clean Ge(100)-p(2×2) surface with asymmetric dimers, N atom (in NH; bonded to H, and to 2 Ge of the surface) of reacted NH (inserted into a surface Ge-Ge bond), adsorption density 0.78 nm⁻² | r²SCAN on r²SCAN+rVV10 geometries (remark: other products may be lower) | Bader charge of N (ground state): -1.40 e | Bader charge of N (with the core hole, counting its charge): -1.27 e | adsorbate's gain of Bader electrons with the core hole (which overstates the charge transfer): 0.64
a-In-Ga-O (cation ratio In:Ga = 3:1), O atom (bonded to 4 In at 2.07 to 2.25 Å), defect-free, melt-quenched sample 6 | r²SCAN with semicore states (remark: such values missed their lab check; a learned potential made the glass) | quadrupole coupling C_Q of ¹⁷O: 2.83 MHz
Ge_i in a-SiOCN:H (11% H), averaged over the lowest-energy site in each cell | HSE06 on r²SCAN geometries (remark: not checked against measurements; the glass is a bond-switching model) | transition level above valence band (+2/0): 1.87 eV
gaseous P(NH2)(OtBu)2, name: aminobis(tert-butoxy)phosphine | binary-encounter-Bethe (BEB) theory on Hartree-Fock orbitals with an ωB97M-V threshold (remark: not checked against measurements) | electron-impact ionization rate coefficient (Maxwellian electrons, kT = 2 eV): 5.6e-16 m³/s | electron-impact ionization rate coefficient (Maxwellian electrons, kT = 3 eV): 4.5e-15 m³/s | electron-impact ionization rate coefficient (Maxwellian electrons, kT = 5 eV): 3.1e-14 m³/s | electron-impact ionization rate coefficient (Maxwellian electrons, kT = 10 eV): 1.8e-13 m³/s
CaNiIn4 (#63), J ⟂ [100] within the (010) surface plane, single crystal, Fuchs-Sondheimer-type diffuse surfaces with p = 0 | r²SCAN + a Boltzmann size-effect model (remark: not checked against measurements; its bulk resistivity comes from a calculation that missed its lab check) | square-wire resistivity at 295 K (5 nm wide): 48.0 μΩ cm | square-wire resistivity at 295 K (10 nm wide): 32.0 μΩ cm | square-wire resistivity at 295 K (20 nm wide): 23.4 μΩ cm
ScAl (#221), Pt at the Sc position | PBEsol on r²SCAN geometries (remark: not checked against measurements; may not be converged with the cell's size) | solution energy (against bulk Pt and bulk Sc): -0.65 eV
a-Ga-Zn-O (cation ratio Ga:Zn = 5:1), O atom (bonded to 2 Ga and 1 Zn at 1.87 to 1.96 Å), defect-free, melt-quenched sample 8 | r²SCAN with semicore states (remark: such values missed their lab check; a learned potential made the glass) | quadrupole coupling C_Q of ¹⁷O: 5.93 MHz
a-In-Ga-O (cation ratio In:Ga = 1:5), Ga atom (bonded to 5 O at 1.83 to 2.26 Å), defect-free, melt-quenched sample 6 | r²SCAN with semicore states (remark: such values missed their lab check; a learned potential made the glass) | quadrupole coupling C_Q of ⁷¹Ga: 25.7 MHz
F adsorbed on clean Si(111)-2×2 (adatom and rest-atom structure), 11.7 atoms/nm², reaction F(g) → F(surface), surface unit cell of 1.53 nm² | RPBE//r²SCAN+rVV10 (remark: r2SCAN+rVV10 missed its lab check on metals; a rebuilt layer, which a real surface needn't reach) | mean reaction energy (from zero up to this coverage): -5.18 eV
aluminum nitride (AlN), complex of a missing N atom and Zr at the Al position, charge -1, spin 1/2, about Cs symmetry, nucleus: Al with 4 N at 1.87 to 1.90 Å, 5.3 Å from the atom with the most spin, mean of 2 alike | DD-PBE0 on HSE06 geometries | net spin on the atom (in its Voronoi cell): 0.010 electrons
gaseous SnEtCl3, name: trichloro(ethyl)tin | binary-encounter-Bethe (BEB) theory on G0W0 levels//ωB97X-D3(BJ) (remark: not checked against measurements) | electron-impact ionization rate coefficient (Maxwellian electrons, kT = 2 eV): 3.2e-16 m³/s | electron-impact ionization rate coefficient (Maxwellian electrons, kT = 3 eV): 3.3e-15 m³/s | electron-impact ionization rate coefficient (Maxwellian electrons, kT = 5 eV): 2.5e-14 m³/s | electron-impact ionization rate coefficient (Maxwellian electrons, kT = 10 eV): 1.4e-13 m³/s
non-crystalline In–Ga–Zn oxide with [In]:[Ga]:[Zn] = 3:2:1, 15 non-hydroxyl O atoms (those within 4 Å of the defect) at interstitial H (charge +1; as a hydroxyl; nearest metals Ga at 2.2 Å, Ga at 2.4 Å, Zn at 2.5 Å, In at 3.0 Å and In at 3.0 Å) | r2SCAN meta-GGA (remark: not checked against measurements; a learned potential made the glass; without the cell's charged background, about 0.2 eV higher per unit of positive charge) | mean initial-state O 1s binding-energy shift (relative to the same atoms without the defect): 0.14 eV
rhodium aluminide (RhAl) (#221), Na diffusing by the vacancy mechanism, occupying the Rh lattice site, associated with a missing Rh atom | r2SCAN meta-GGA | Bader charge of Na (at the transition state): 0.73 e | magnetic moment of Na (at the transition state): 0 μB | relaxation volume (at the transition state): 9.6 Å³ | shortest Na-Al distance (at the transition state): 2.64 Å | shortest Na-Rh distance (at the transition state): 2.95 Å
gallium(III) nitride (GaN), complex of interstitial N and Sc at the Ga position, charge -1, atom: Ga with 5 N at 1.96 to 2.17 Å, 2.2 Å from the defect | HSE06 ΔSCF on r²SCAN geometries (remark: such values missed their lab check, which had only other elements) | core-level Ga 2p binding-energy shift (relative to the perfect crystal): -0.71 eV
non-crystalline In–Ga–Zn oxide with [In]:[Ga]:[Zn] = 5:1:6, O atom (bonded to 1 In and 3 Zn; 2.63 Å from the defect) at an O vacancy with one H 2.1 Å away (charge -1; as H on metal; the missing O was bonded to 2 In and 2 Zn; the metals nearest to the vacant site are In at 1.4 Å, Zn at 2.2 Å, Zn at 2.6 Å, Zn at 2.7 Å and In at 2.7 Å) | r2SCAN meta-GGA (remark: not checked against measurements; a learned potential made the glass; the structure isn't a minimum in HSE06; it may ionize in a larger cell; metals trap two of the electrons, and in HSE06 such forms are almost never as stable as charge +1; without the cell's charged background, about 0.2 eV higher per unit of positive charge; with the core hole its sign may differ) | initial-state O 1s binding-energy shift (relative to its element's mean in the defect-free film): -0.03 eV | initial-state O 1s binding-energy shift (relative to the same atom without the defect): -0.16 eV
WSe2, recoiling Se atom, 2H polytype, bonded to 3 W, 150-atom cell at 0 K, at r2SCAN+rVV10's lattice, kicked about 3° off the line of one of its bonds, towards that neighbour, 3° from pointing at a bonded neighbour, 46° from the c axis, on a line that passes 0.1 Å from the W atom 2.5 Å ahead | r²SCAN molecular dynamics | farthest excursion of the struck atom (after a recoil of 32.6 eV): 2.35 Å | farthest excursion of the struck atom (after a recoil of 35.7 eV): 2.51 Å
β-Si3N4(0001) (NH2: 6.0 nm⁻², NH: 6.0 nm⁻²), band of the free N-H stretch of hydrogen-bonded NH2 bonded to Hf and Si (the lower in wavenumber of 2 such; one mode per cell) at the reacting site after the step N-HfCl(NH2)2* + NH3 → N-Hf(NH2)3* + HCl (earlier: HfCl4 binds at N-H and loses Cl as HCl, then NH3 replaces the grafted group's Cl with NH2, releasing HCl (twice)), 1.5 nm² supercell | rev-vdW-DF2 (remark: not checked against measurements; the product may have lower forms) | infrared intensity (per cell, field normal to the surface): 0.9 km/mol
slab model of the orthorhombic Pca21 Hf0.5Zr0.5O2 (111) surface (free-standing, 6 cation layers), polar axis c, Hf and Zr in alternate planes, with 1 × (OH⁻ added on the positive face and H⁺ added on the negative face), doped with 1 Ge for Hf per 45 Å² cell, dopants in the middle layers | PBEsol on r²SCAN+rVV10 geometries (remark: not checked against measurements; sensitive to the arrangement of H; its sign can depend on which middle layer the dopants took) | change on doping in the vacuum-level step (polarization's positive face minus polarization's negative face): 0.26 eV
pristine Al(111), ordered monolayer of the amine C10H6F17N (R-NH2 → RNH2*, R = 1H,1H,2H,2H-perfluorodecyl), 2.9 × 10¹⁴ molecules/cm², 1 per cell | rev-vdW-DF2 (remark: this kind of calculation missed its lab check; such changes were mostly too negative; a thicker slab binds a little more weakly) | change in work function on coating: -1.21 eV
adsorbed layer of N atoms on Al/Ru-terminated RuAl(110), 1.01 nm² surface supercell | optB88-vdW//rev-vdW-DF2 (remark: not checked against measurements; the surface itself rearranges) | mean formation energy per adsorbate (11.8 per nm², against N2(g)): -0.24 eV
β-ZrF4(100) bearing one additional ZrF4 unit, reaction Zr* + 4 F* + 3 SiI4(g) → ZrFI3(g) + 3 SiFI3(g) at the added Zr atom (originally bonded to 6 F), surface unit cell of 1.54 nm² | rev-vdW-DF2//r²SCAN+rVV10 (remark: r2SCAN+rVV10 missed its lab check on which materials etch) | overall reaction energy per atom removed: 0.87 eV
gaseous LaCp2, name: bis(cyclopentadienyl)lanthanum | binary-encounter-Bethe (BEB) theory on G0W0 levels//ωB97X-D3(BJ) (remark: not checked against measurements) | total electron-impact ionization cross section at 8 eV: 2.06 Å² | total electron-impact ionization cross section at 10 eV: 4.31 Å² | total electron-impact ionization cross section at 12 eV: 6.53 Å² | total electron-impact ionization cross section at 15 eV: 10.7 Å² | total electron-impact ionization cross section at 20 eV: 17.1 Å² | total electron-impact ionization cross section at 30 eV: 25.9 Å²
amorphous phase of HfSiO4, reaction Si-O + CH3OH → Si-OCH3 + H-O of one molecule with one Si-O bond, for one 1.62 Å Si–O bond chosen for a low-energy transition state, attacked Si bonded to 4 O, leaving O bonded to 1 Si and 2 Hf at 93° and 171° to that bond | r²SCAN on r²SCAN+rVV10 geometries (remark: not checked against measurements; a learned potential made the glass; other bonds change too; the search is unsure in glasses with a metal) | energy of the molecule beside the bond before it reacts (relative to the free gas and the empty glass): -0.29 eV
ordered Hf0.5Zr0.5O2 (#7), complex of Y at the Zr position and Y at the Zr position, polar orthorhombic phase, Hf and Zr in alternate (001) planes, charge -1, spin 1/2, about C1 symmetry, nucleus: Hf with 7 O at 2.09 to 2.25 Å, 2.1 Å from the atom with the most spin | DD-PBE0 on HSE06 geometries (remark: this charge is never the stable one; the isotropic part lacks core polarization) | isotropic ¹⁷⁷Hf hyperfine coupling a: -18.8 MHz | axial ¹⁷⁷Hf hyperfine coupling b (A∥ = a + 2b): -0.63 MHz
initially bare 4H-SiC(11-20) after adsorption of 0.9 HCl per nm², surface unit cell of 1.07 nm² | r²SCAN+rVV10 (remark: this method missed its lab check on level shifts) | shift of the vacuum level from the unmodified surface (against the potential deep in the slab): 0.07 eV
a-In-Ga-O (cation ratio In:Ga = 2:1), Ga atom (bonded to 5 O; to 4 O without the defect; 3.54 Å from the defect) at an O vacancy with one H 2.6 Å away (charge -1; as H on metal; the missing O was bonded to 3 In and 1 Ga; the metals nearest to the vacant site are In at 1.7 Å, Ga at 2.2 Å, In at 2.2 Å, Ga at 2.5 Å and Ga at 3.5 Å) | r2SCAN meta-GGA (remark: not checked against measurements; a learned potential made the glass; metals trap two of the electrons, and in HSE06 such forms are almost never as stable as charge +1; without the cell's charged background, about 0.2 eV higher per unit of positive charge; with the core hole its sign may differ) | initial-state Ga 1s binding-energy shift (relative to its element's mean in the defect-free film): 0.34 eV | initial-state Ga 1s binding-energy shift (relative to the same atom without the defect): 0.08 eV
amorphous In-Ga-Zn oxide (In:Ga:Zn = 2:1:3), O atom (bonded to 2 In and 2 Zn; 3.43 Å from the defect) at interstitial H (charge -1; as a hydroxyl; nearest metals Zn at 2.5 Å, Zn at 2.6 Å, Zn at 2.6 Å, Ga at 2.7 Å and In at 2.7 Å) | HSE06 on r²SCAN geometries (remark: such values missed their lab check; a learned potential made the glass; it may ionize in a larger cell; metals trap two of the electrons, and in HSE06 such forms are almost never as stable as charge +1; the sign means little, as η is near 1) | quadrupole coupling C_Q of ¹⁷O: -2.42 MHz
CH2C(OH)CHCO* → CH2C(O)CHCO* + H* on Pt(111) | optB88-vdW//rev-vdW-DF2 (remark: not checked against measurements) | reaction energy (each species adsorbed separately): 0.19 eV
ferroelectric LN (#161), Re at the Li position | DD-RSH-CAM (remark: a charge may not be stable) | zero phonon line (electron capture at charge +4): 3.14 eV | relaxation energy (electron capture at charge +4): 1.19 eV | mean phonon energy (electron capture at charge +4): 82 meV | lower bound on the Huang Rhys factor (electron capture at charge +4): 14.5 | classical barrier to nonradiative capture (electron capture at charge +4): 0.79 eV | emission peak if radiative (electron capture at charge +4): 1.95 eV
amorphous In-Ga-Zn oxide (In:Ga:Zn = 2:3:1), O atom (bonded to 3 In and 1 Zn at 1.98 to 2.20 Å), defect-free, quenched sample 5 | r²SCAN with semicore states (remark: such values missed their lab check; a learned potential made the glass) | quadrupole coupling C_Q of ¹⁷O: -1.97 MHz
Pca2₁ HfO2 with 6.25% Ca on cation sites, compensated by vacancies on 3.12% of O sites, (001) layer, +2% biaxial strain, one quasi-random Hf30Ca2O62 structure, lowest polarization-inversion path found with no constraint on the path, 32 formula units | DFT (PBEsol) (remark: not checked against measurements; the path passes a structure below both polar states; its saddle is one of uniform reversal) | switching barrier: 31.2 meV per formula unit
sliding parallel WGe2N4 bilayer, from AbBcBbA BcCaCcB to AbBcBbA CaAbAaC stacking, atomic planes listed from the bottom, A/B/C for anions and a/b/c for cations | r²SCAN+rVV10 (remark: not checked against measurements) | change in the electrostatic potential step (vacuum above minus below): -241.1 mV | switchable 2D polarization (half the magnitude of the change in the vertical dipole per area): 1.067 pC/m | interlayer binding energy: 28.07 meV/Å² | sliding barrier: 18.04 meV per unit cell | sliding barrier per area: 2.319 meV/Å² | peak interlayer shear stress: 669 MPa